Simulation summary

Q: What does r2SCAN+rVV10 give for amorphous Nb2O5 (remark: a learned potential made the glass)?
A: The specific mass is 4.68 g/cm^3.

Q: What does r2SCAN+rVV10 give for the tetragonal (P42/nmc) phase of HfO2 doped with Y on 6.25% of cation sites, with 1.56% of the O sites vacant for charge compensation (Hf30Y2O63 SQS supercell, one configuration, matched to the polar phase's (111) plane at -3% biaxial strain, own lowest-energy orientation) (remark: the tetragonal cell is distorted, and is tetragonal only on average)?
A: The mass per unit volume is 9.974 g/cm^3 and the effective polar phonon frequency is 276 cm-1.